Computed values

- cubic Ir (space group Fm-3m, No. 225), freestanding 0.44 nm thick membrane with (111) surface orientation, made, number of atomic layers: 2, T: 300 K, transport axis: [10-1]: PBEsol on rescaled r2SCAN geometries (remark: not checked against measurements) ballistic conductance per unit width for a Fermi level shift of -0.2 eV 13.1 G₀/nm, ballistic conductance per unit width for a Fermi level shift of -0.1 eV 12.5 G₀/nm, ballistic conductance per unit width for a Fermi level shift of +0.1 eV 13.0 G₀/nm, ballistic conductance per unit width for a Fermi level shift of +0.2 eV 12.2 G₀/nm
- diamond cubic Si, Zn-O pair (Zn_Si–O_i), charge 0, atom: O with 2 Si at 1.73 Å and 1 Zn at 2.05 Å, part of the defect: HSE06 ΔSCF on r2SCAN geometries (remark: such values missed their lab check; one k-point can split like atoms by about 0.3 eV) O 1s XPS chemical shift vs. interstitial O (q = 0) 0.74 eV
- bare (110) surface of rutile SnO2: r2SCAN on r2SCAN+rVV10 geometries optical dielectric constant ε∞ at the center of a thin slab, perpendicular to the surface 4.1
- amorphous SiO2 with 4.1 OH/nm², reaction [C2H3O2]* + HfCp2Me2 → Me* + [C2H3O2]Hf(C5H5)2Me (HfCp2Me2 = bis(cyclopentadienyl)dimethylhafnium) at a full inhibitor layer of acetic acid (bound by AcOH + OH* → C2H3O2* + H2O; 3.4 per nm²), less one molecule per cell,, in-plane cell area 1.45 nm², pressure of the gas 10 Pa: transition-state theory on optB88-vdW//r2SCAN+rVV10 (remark: not checked against measurements; from a constrained structure, not a true saddle; one patch of a glass that a learned potential made; the slab has a lower form; the true top may be higher; with estimated vibrations) log10 of the rate constant from the adsorbed state in s⁻¹ at 250 °C -5.4
- amorphous HfAl2O5, reaction Al-O + NH3 → Al-NH2 + H-O of one molecule with one Al-O bond, at one 1.79 Å bond picked as typical, with the attacked Al bonded to 4 O, and the leaving O to 1 Al and 2 Hf at angles of 120° and 128° to the bond: PBE0-D3(BJ) on r2SCAN+rVV10 geometries (remark: barely checked against measurements; a learned potential made the glass; other bonds change too; probably about 0.2 eV too low, to judge by coupled cluster on molecules; the search is unsure in glasses with a metal; includes the molecule's move from another atom, where it may react more easily; the attacked bond doesn't fully break; a higher saddle may lie on the way) activation energy Ea from the lowest-energy pre-reaction state at the bond 2.52 eV
- wurtzite AlN (space group P63mc), C on N's site next to a vacancy of N, charge +3, spin 1/2, about Cs symmetry, nucleus: Al with 2 N at 1.80 Å and 1 C at 1.89 Å, 1.89 Å from the atom with the most spin: DD-PBE0 on HSE06 geometries (remark: the isotropic part lacks core polarization) ²⁷Al Fermi contact coupling A_iso -42.0 MHz, ²⁷Al anisotropic hyperfine constant b (A∥ = a + 2b) -1.37 MHz
- oxygen vacancy in TiN(001)/amorphous SiO2/TiN(001) capacitor stack with 1.7 nm⁻² of additional oxygen, N = 8.6×10¹³ cm⁻², a-SiO2 site coordinated to 2 Si, 3.9 Å from the electrode's outermost plane at interface 1: DFT-r2SCAN (remark: one site in one model; not checked against measurements) formation energy at the Fermi energy of the electrode, using the O2 molecule as the chemical potential reference 5.65 eV, energy to scavenge this O into the electrode by exchange with an inner N, which moves towards or into the interface (ΔE < 0 favourable) 3.77 eV, O scavenging energy, site to pre-existing electrode N vacancy (negative if favorable) 0.95 eV, relocation energy of oxygen from this site to the nearest interface (negative if favorable) 1.70 eV
- orthorhombic Ge2 Sc1 (space group Cmcm, No. 63), monocrystalline with (101) top facet, current flow in the plane of that facet and normal to [10-1], zero surface specularity: r2SCAN + a Boltzmann size-effect model (remark: not checked against measurements; its bulk resistivity comes from a calculation that missed its lab check) electrical resistivity as a 5 nm thin film at 295 K 53.9 micro-ohm cm, electrical resistivity as a 10 nm thin film at 295 K 42.3 micro-ohm cm, electrical resistivity as a 20 nm thin film at 295 K 36.4 micro-ohm cm
- β-Si3N4 (space group P63/m, No. 176), Pt incorporated on the Si sublattice (Pt_Si), charge -1, spin 1/2, about C1 symmetry, nucleus: Pt with 4 N at 1.97 to 2.12 Å, part of the defect and with the most spin: DD-PBE0 on HSE06 geometries (remark: transition-metal guests' couplings missed their lab check; the orbital term is left out, and may be large) ¹⁹⁵Pt dipolar hyperfine constant A_dip (A∥ = A_iso + 2A_dip) 305 MHz
- V_O near the Al2O3/4H-SiC(0001) interface, interface 2, 4H-SiC (000-1) (C face)/amorphous Al2O3, d = 5.3 Å into the Al2O3, site bonded to 3 Al atoms: TASK (remark: one site in one model; a metastable level in HSE06; a lower structure may be missing; the same calculation in HSE06 missed its lab check) +2/+1 CTL referenced to the 4H-SiC VBM 2.38 eV
- gaseous SiHFI, name: fluoroiodosilyl radical: ωB97X-D3(BJ) harmonic frequency 1 of 6 (lowest to highest) 184 1/cm, harmonic frequency 2 of 6 (lowest to highest) 393 1/cm, harmonic frequency 3 of 6 (lowest to highest) 649 1/cm, harmonic frequency 4 of 6 (lowest to highest) 769 1/cm, harmonic frequency 5 of 6 (lowest to highest) 881 1/cm, harmonic frequency 6 of 6 (lowest to highest) 2194 1/cm
- gaseous SiClBr2⁻, singlet, anion of: dibromochlorosilyl radical: ωB97X-D3(BJ) harmonic frequency 1 of 6 (lowest to highest) 100 1/cm, harmonic frequency 2 of 6 (lowest to highest) 122 1/cm, harmonic frequency 3 of 6 (lowest to highest) 165 1/cm, harmonic frequency 4 of 6 (lowest to highest) 328 1/cm, harmonic frequency 5 of 6 (lowest to highest) 350 1/cm, harmonic frequency 6 of 6 (lowest to highest) 429 1/cm
- clean In2O3(111), bixbyite (D5_3) structure, reaction In(CF3COO)2* + CF3COOH(g) → In(CF3COO)3* + H* (on O) at a top In atom (originally bonded to 5 O), 1.78 nm² slab cell: r2SCAN+rVV10 (remark: not checked against measurements; a state may be metastable) ΔE of ligand uptake -1.99 eV
- orthorhombic In4 Pb1 Sr3 (space group Cmcm, No. 63), structure optimized with r2SCAN, axes chosen so that c > b > a: HSE06 + Boltzmann transport with a constant mean free path (remark: the same calculation in r2SCAN missed its lab check; the mean Hall coefficient's sign depends on the scattering that is assumed; so anisotropic that a polycrystal's value can lie far from the mean) 295 K ordinary Hall coeff. (low field, B along a, − for electrons, + for holes) -36.6 ×10⁻¹⁰ m³/C, ordinary Hall coefficient for B ∥ b and ωcτ ≪ 1 at 295 K (RH < 0 for electrons) -14.6 ×10⁻¹⁰ m³/C, initial slope dρ_H/dB of the ordinary Hall resistivity at 295 K for B ∥ c (negative if electron-like) 37.0 ×10⁻¹⁰ m³/C, ordinary Hall coefficient R0 in the weak-field limit at 295 K, averaged over directions (negative for electron-like carriers) -4.77 ×10⁻¹⁰ m³/C
- Cl-terminated Si0.5Ge0.5(100)-(2×1) with one Cl per dimer atom, etch step (*Ge)SiCl3 → *GeCl + SiCl2(g) (SiCl2 leaving; once the site has reacted with 2 HCl), Si site with initial bond lengths Si–Cl 2.03, 2.03, 2.04 Å and Si–Ge 2.43 Å, 2.03 and 2.43 Å bonds cleaved, 1.22 nm² cell: RPBE//r2SCAN+rVV10 (remark: r2SCAN+rVV10 missed its lab check on barriers; includes the strain of a crowded layer; one random arrangement of the alloy) activation energy 1.43 eV
- gaseous Ti(MeCp)I3, name: triiodo(methylcyclopentadienyl)titanium: B2GP-PLYP-D3(BJ)//ωB97X-D3(BJ) (remark: not checked against measurements) first vertical ionization energy 8.31 eV, first adiabatic ionization energy (cation relaxes to a rearranged structure) 8.27 eV, electron affinity E(optimized neutral) − E(optimized anion) 2.06 eV